Simulation summary

Task: estimate the HSE06 hybrid DFT result for monoclinic Hf0.75Zr0.25O2, space group P21/c, with Si substituted on 6.25% of the cation sublattice (stress-free, one quasi-random Hf23Zr7Si2O64 cell).
Answer: one third of the trace of the static dielectric tensor at fixed strain 17.2, smallest principal component of the clamped static dielectric tensor 14.8, intermediate principal clamped static permittivity ε^S 17.4 and largest principal low-frequency dielectric constant, clamped (fixed strain) 19.4

Q: What does r²SCAN+rVV10 with PBEsol's Born charges and ε∞ give for a periodic (110) heterostructure of alternating SrTiO3 and SrHfO3 perovskite layers (2 and 2 cation planes in turn, stress-free, space group Pc, pseudocubic axes a ≤ b, single domain at 0 K and fixed strain) (remark: this method missed its lab check; the cell is polar, so this may be a frozen ferroelectric's response; omits the quantum motion that keeps real SrTiO3 non-polar)?
A: The mean zero-frequency dielectric permittivity ε(0) is 46.9, the out-of-plane εs is 58.1, the a-axis static dielectric constant is 55.9, the static κ along the b axis is 55.9 and the static permittivity εc is 29.1.